First-principles data

transition-state theory with Eckart tunneling on r²SCAN-D4//ωB97X-D3(BJ) gives the gas-phase abstraction Ru(CH2CHCHCH2)(PhEt) + H → Ru(cyclo[C(CHCH3)CHCHCHCHCH])(CH2CHCHCH2) + H2 (PhEt: ethylbenzene) (remark: not checked against measurements) a log10 of the bimolecular rate constant in cm³/(molecule·s) at 100 °C (high-pressure limit) of -9.8, a log10 of the bimolecular rate constant in cm³/(molecule·s) at 200 °C (high-pressure limit) of -10.0, a log10 of the bimolecular rate constant in cm³/(molecule·s) at 300 °C (high-pressure limit) of -10.1 and a log10 of the bimolecular rate constant in cm³/(molecule·s) at 400 °C (high-pressure limit) of -10.1.
transition-state theory with Eckart tunneling on PW6B95-D3(BJ)//ωB97X-D3(BJ) predicts that the gas-phase insertion WH2Cp2 + SiH2 → WH(SiH3)Cp2 (remark: the same calculation in ωB97M-V missed its lab check on rates; in ωB97M-V at 300 °C it's limited by collisions, so only an upper bound; overstated, as the saddle lies below the reactants; may be far slower at low pressure) has a log10 of the bimolecular rate constant in cm³/(molecule·s) at 100 °C (high-pressure limit) of -9.4, a log10 of the bimolecular rate constant in cm³/(molecule·s) at 200 °C (high-pressure limit) of -9.3, a log10 of the bimolecular rate constant in cm³/(molecule·s) at 300 °C (high-pressure limit) of -9.3 and a log10 of the bimolecular rate constant in cm³/(molecule·s) at 400 °C (high-pressure limit) of -9.3.
transition-state theory with Eckart tunneling on CCSD(T)//ωB97X-D3(BJ) predicts that WF6 + Si2H6 → W(SiH3)F5 + SiH3F (silylation, gas phase) (remark: not checked against measurements; its basis overbinds saddles with such heavy atoms, so the barrier is probably too low) has a log10 of the bimolecular rate constant in cm³/(molecule·s) at 100 °C (high-pressure limit) of -42.5, a log10 of the bimolecular rate constant in cm³/(molecule·s) at 200 °C (high-pressure limit) of -36.6, a log10 of the bimolecular rate constant in cm³/(molecule·s) at 300 °C (high-pressure limit) of -32.7 and a log10 of the bimolecular rate constant in cm³/(molecule·s) at 400 °C (high-pressure limit) of -29.9.
transition-state theory with Eckart tunneling on PBE0-D3(BJ)//ωB97X-D3(BJ) predicts that the gas-phase oxidative addition Rh(acac)(CO) + SiH2Cl2 → Rh(SiH2Cl)(acac)Cl(CO) (acac: acetylacetonate) (remark: the same calculation in ωB97M-V missed its lab check on rates; in ωB97M-V at 300 °C it's limited by collisions, so only an upper bound; overstated, as the saddle lies below the reactants; may be far slower at low pressure) has a log10 of the bimolecular rate constant in cm³/(molecule·s) at 100 °C (high-pressure limit) of -9.6, a log10 of the bimolecular rate constant in cm³/(molecule·s) at 200 °C (high-pressure limit) of -9.5, a log10 of the bimolecular rate constant in cm³/(molecule·s) at 300 °C (high-pressure limit) of -9.5 and a log10 of the bimolecular rate constant in cm³/(molecule·s) at 400 °C (high-pressure limit) of -9.5.
transition-state theory with Eckart tunneling on PW6B95-D3(BJ)//ωB97X-D3(BJ) predicts that the gas-phase addition pathway from MoO2I2 + H2 to MoH(O)(OH)I2 (remark: not checked against measurements; may be far slower at low pressure) has a log10 of the bimolecular rate constant in cm³/(molecule·s) at 100 °C (high-pressure limit) of -35.1, a log10 of the bimolecular rate constant in cm³/(molecule·s) at 200 °C (high-pressure limit) of -30.5, a log10 of the bimolecular rate constant in cm³/(molecule·s) at 300 °C (high-pressure limit) of -27.3 and a log10 of the bimolecular rate constant in cm³/(molecule·s) at 400 °C (high-pressure limit) of -25.0.
transition-state theory with Eckart tunneling on PW6B95-D3(BJ)//ωB97X-D3(BJ) predicts that the gas-phase ligand exchange GeCl4 + Al(CH3)3 → GeCl3CH3 + Al(CH3)2Cl (remark: not checked against measurements) has a log10 of the bimolecular rate constant in cm³/(molecule·s) at 100 °C (high-pressure limit) of -21.3, a log10 of the bimolecular rate constant in cm³/(molecule·s) at 200 °C (high-pressure limit) of -20.0, a log10 of the bimolecular rate constant in cm³/(molecule·s) at 300 °C (high-pressure limit) of -19.0 and a log10 of the bimolecular rate constant in cm³/(molecule·s) at 400 °C (high-pressure limit) of -18.4.
transition-state theory with Eckart tunneling on PW6B95-D3(BJ)//ωB97X-D3(BJ) gives the protolytic elimination of HCl from SiCl4 + CH3OH to form SiCl3OCH3 in the gas phase (remark: the same calculation in ωB97M-V missed its lab check on rates) a log10 of the bimolecular rate constant in cm³/(molecule·s) at 100 °C (high-pressure limit) of -23.8, a log10 of the bimolecular rate constant in cm³/(molecule·s) at 200 °C (high-pressure limit) of -21.7, a log10 of the bimolecular rate constant in cm³/(molecule·s) at 300 °C (high-pressure limit) of -20.3 and a log10 of the bimolecular rate constant in cm³/(molecule·s) at 400 °C (high-pressure limit) of -19.3.
transition-state theory with Eckart tunneling on ωB97M-V//ωB97X-D3(BJ) gives the gas-phase silylation TiI4 + Si2H6 → Ti(SiH3)I3 + SiH3I (remark: not checked against measurements) a log10 of the bimolecular rate constant in cm³/(molecule·s) at 100 °C (high-pressure limit) of -36.0, a log10 of the bimolecular rate constant in cm³/(molecule·s) at 200 °C (high-pressure limit) of -31.4, a log10 of the bimolecular rate constant in cm³/(molecule·s) at 300 °C (high-pressure limit) of -28.4 and a log10 of the bimolecular rate constant in cm³/(molecule·s) at 400 °C (high-pressure limit) of -26.2.
transition-state theory with Eckart tunneling on ωB97M-V//ωB97X-D3(BJ) predicts that the gas-phase ligand exchange Rh(hfac)(CO)2 + Al(CH3)3 → Rh(CH3)(CO)2 + Al(hfac)(CH3)2 (hfac: hexafluoroacetylacetonate) (remark: not checked against measurements; one step's saddle wasn't found in DFT; overstated, as the saddle lies below the reactants) has a log10 of the bimolecular rate constant in cm³/(molecule·s) at 100 °C (high-pressure limit) of -13.8, a log10 of the bimolecular rate constant in cm³/(molecule·s) at 200 °C (high-pressure limit) of -14.1, a log10 of the bimolecular rate constant in cm³/(molecule·s) at 300 °C (high-pressure limit) of -14.3 and a log10 of the bimolecular rate constant in cm³/(molecule·s) at 400 °C (high-pressure limit) of -14.4.
transition-state theory with Eckart tunneling on r²SCAN-D4//ωB97X-D3(BJ) predicts that the gas-phase reaction MoOCl4 + Si(OH)(CH3)(OSiH3)2 → MoO(OSi(CH3)(OSiH3)2)Cl3 + HCl (second reactant: a molecular model of a silanol beside a methyl; surface modeled: a low-k organosilicate) (remark: not checked against measurements) has a log10 of the bimolecular rate constant in cm³/(molecule·s) at 100 °C (high-pressure limit) of -16.4, a log10 of the bimolecular rate constant in cm³/(molecule·s) at 200 °C (high-pressure limit) of -16.4, a log10 of the bimolecular rate constant in cm³/(molecule·s) at 300 °C (high-pressure limit) of -16.5 and a log10 of the bimolecular rate constant in cm³/(molecule·s) at 400 °C (high-pressure limit) of -16.5.
transition-state theory with Eckart tunneling on PW6B95-D3(BJ)//ωB97X-D3(BJ) predicts that gas-phase ligand exchange between MoOCl4 and AlH(CH3)2 to form MoH(O)Cl3 and Al(CH3)2Cl (remark: not checked against measurements; in ωB97M-V at 300 °C it's limited by collisions, so only an upper bound; a lower saddle may exist; overstated, as the saddle lies below the reactants) has a log10 of the bimolecular rate constant in cm³/(molecule·s) at 100 °C (high-pressure limit) of -9.5, a log10 of the bimolecular rate constant in cm³/(molecule·s) at 200 °C (high-pressure limit) of -9.4, a log10 of the bimolecular rate constant in cm³/(molecule·s) at 300 °C (high-pressure limit) of -9.4 and a log10 of the bimolecular rate constant in cm³/(molecule·s) at 400 °C (high-pressure limit) of -9.4.
transition-state theory with Eckart tunneling on r²SCAN-D4//ωB97X-D3(BJ) predicts that the gas-phase addition pathway from MoOF4 + N2H4 to Mo(NH2NH)(OH)F4 (remark: not checked against measurements; may be far slower at low pressure) has a log10 of the bimolecular rate constant in cm³/(molecule·s) at 100 °C (high-pressure limit) of -19.5, a log10 of the bimolecular rate constant in cm³/(molecule·s) at 200 °C (high-pressure limit) of -18.7, a log10 of the bimolecular rate constant in cm³/(molecule·s) at 300 °C (high-pressure limit) of -18.1 and a log10 of the bimolecular rate constant in cm³/(molecule·s) at 400 °C (high-pressure limit) of -17.6.